## monoclinic ZrO2 [#14], carbon-for-oxygen substitution adjacent to a lanthanum-for-zirconium substitution, charge -1, at a 4-fold site of O, C1 symmetry, local vibrational mode: the only one, an asymmetric Zr-C-Zr stretch
r2SCAN results
remark: its lab check passed, but had no case like this
harmonic wavenumber ν̃: 865 1/cm
harmonic frequency with ¹³C substituted for ¹²C at the defect C atom: 838 1/cm

## α-quartz SiO2(10-10) surface with 7.6 vicinal Si-OH groups per nm², etch step (*O)3Si(OH) + HF(g) + H2O(g) → (*O)2SiF(OH) + *OH + H2O(g) (HF breaking the Si-O back bond, with H2O as the proton's relay), 1.31 nm² surface cell
r2SCAN+rVV10 results
vibrational zero-point correction to ΔE‡ with respect to the pre-reaction adsorption complex: -0.01 eV
ΔE_ZPE of the transition state vs. separated reactants: 0.17 eV
zero-point correction ΔE_ZPE to the adsorption energy of the co-adsorbed reactant pair: 0.18 eV
zero-point correction ΔE_ZPE to the energy of reaction from isolated reactants to isolated products: 0.11 eV

## amorphous In-Zn-O with In:Zn = 5:1, O atom (bonded to 4 In at 2.08 to 2.33 Å), undefected host, quenched structure no. 4
r2SCAN with semicore states results
remark: such values missed their lab check; a learned potential made the glass
¹⁷O C_Q: 1.93 MHz

## diffusion of the interstitial C along the coincidence interface of Al3Sc(111) with Ru(0001), 3:13 lattice match, 16.1° rotation, strains of 2.7% and 2.7% in Ru
PBEsol results
remark: the same calculation in r2SCAN missed its lab check; an idealized interface
migration energy barrier in the [10-1] direction: 1.63 eV
migration energy barrier in the [-12-1] direction: 1.63 eV
minimum migration barrier over directions, relative to the bulk value: -0.28 eV
migration barrier in the easiest direction minus the bulk's, plus the segregation energy: -0.93 eV

## all-amorphous ZrO2-on-Al2O3 stack, Al atom (bonded to 4 O at 1.74 to 1.83 Å; 2.9 Å from the defect's centre; 1.7 Å into the amorphous Al2O3 from the interface) at an O vacancy (charge +2; 0.9 Å into the amorphous Al2O3 from the interface) in a stack
HSE06 ΔSCF results
remark: atoms' shifts narrowly missed their lab check; one small model of the interface; includes a wider rearrangement of the stack; atoms move off their sites; the frozen core made Al's shifts 12% off in test molecules
aluminum 2p binding energy minus its average over the interior of the amorphous Al2O3 lacking the defect: 0.61 eV

## amorphous 1:1:2 indium-gallium-zinc oxide, O atom (bonded to 1 In and 3 Zn; 3.32 Å from the defect) at an O vacancy with one H 4.8 Å away (charge -1; as H on metal; the missing O was bonded to 1 In and 2 Zn; the metals nearest to the vacant site are In at 1.4 Å, Zn at 2.0 Å, Zn at 2.5 Å, Zn at 3.1 Å and Zn at 3.3 Å)
r2SCAN results
remark: such values missed their lab check; a learned potential made the glass; metals trap two of the electrons, and in HSE06 such forms are almost never as stable as charge +1; the sign means little, as η is near 1
¹⁷O C_Q: 2.40 MHz
EFG asymmetry parameter η: 0.94

## amorphous Ga-Zn oxide (Ga:Zn = 5:1), Ga atom (bonded to 4 O at 1.80 to 1.90 Å) (the higher in coupling of 2 such), defect-free, quenched sample 3
LAK on r2SCAN geometries results
remark: such values missed their lab check; a learned potential made the glass
⁷¹Ga NMR quadrupolar coupling parameter C_Q: 17.7 MHz

## amorphous In-Ga-Zn oxide (In:Ga:Zn = 2:1:2), O atom (bonded to 3 In and 1 Zn; 3.16 Å from the defect) at interstitial H (charge -1; as H on metal; nearest metals In at 1.8 Å, In at 2.0 Å, Zn at 2.4 Å, Zn at 2.7 Å and In at 3.2 Å)
r2SCAN results
remark: not checked against measurements; a learned potential made the glass; usually not the lowest form at this charge; without the cell's charged background, about 0.2 eV higher per unit of positive charge; with the core hole its sign may differ
O 1s BE shift (initial state only) vs. mean O BE of the defect-free film: 0.17 eV
O 1s BE shift (initial state only, same atom, defective minus pristine): 0.00 eV

## AlSb [F-43m], Gd on Al's site
r2SCAN+rVV10 results
remark: this charge state isn't settled
minimum Gd–Sb interatomic distance in charge state +1: 2.94 Å
Gd dopant offset from the lattice site at q = +1: 0.82 Å
minimum Gd–Sb interatomic distance in charge state 0: 2.93 Å
Gd dopant offset from the lattice site at q = 0: 1.87 Å
minimum Gd–Al interatomic distance in charge state -1: 2.93 Å
Gd dopant offset from the lattice site at q = -1: 2.23 Å

## w-ZnS:Ca with Ca at 4.17% of cation sites, zero pressure, one Zn46Ca2S48 SQS
r2SCAN results
remark: not checked against measurements
static dielectric tensor component ε11 = ε22 at constant strain (3 ∥ c): 8.28
static k value along c at fixed strain: 8.83
high-frequency dielectric constant perpendicular to the c axis: 5.28
electronic contribution-only relative permittivity ε∞,33, 3 ∥ c: 5.38

## fluorine-terminated rutile GeO2(110), terminal F 5.6 nm⁻², bridging F 5.6 nm⁻², etch step *GeF + *O + HF(g) + HF(g) → *GeF-F + *O-H + HF(g) (HF splitting its H-F bond over GeF and O, with a second HF as the proton's relay), 1.07 nm² surface cell
HSE06-D3(BJ)//r2SCAN+rVV10 results
remark: other bonds change too; sensitive to the slab's thickness
theoretical thin-slab bandgap (transition state, surface states included): 3.90 eV

## reaction Mo(PhEt)2* + O* → Mo(PhEt)* + cyclo[C(CH2CH3)(O)CHCHCHCHCH]* on Mo(110), PhEt: ethylbenzene
harmonic transition-state theory on RPBE//rev-vdW-DF2 results
remark: an adsorbate's ring lies on the surface, and has nearly left its metal; the path may rise further; only an estimate, as no saddle converged
log10 of the backward rate constant in site⁻¹ s⁻¹ at 300 °C and unit coverages: -5.6